Simulation summary

Crystal; Space group; Case; Theory; Remark; Result
GeSi4O10; Cm; F_O defect (site 3 of 7), 1 in 20; PBE0; -; "calculated maximum gap around the Fermi energy 3.973 eV; calculated HOMO-LUMO gap 2.159 eV; total spin moment per cell 1 μ_B; maximum site-projected spin moment 0.186 μ_B"
HgZnSeTe; P3m1; neutral Zn vacancy (next to 3 Se and 1 Te), 32-atom cell; mBEEF; -; "calculated maximum gap around the Fermi energy 0.404 eV; calculated HOMO-LUMO gap 0.000 eV"
AuAsS4; P-1; neutral Au_S defect (site 3 of 4), 36-atom cell; DFT (LDA); doubtful: the moment doesn't fit the electron count, so bands are partly filled on this k-mesh; "calculated maximum gap around the Fermi energy 0.591 eV; calculated HOMO-LUMO gap 0.000 eV"
Cd2OS; Cmc21; neutral Vac_O defect, 32-atom cell; DFT-HSE06; -; "calculated maximum gap around the Fermi energy 1.641 eV; calculated HOMO-LUMO gap 1.641 eV"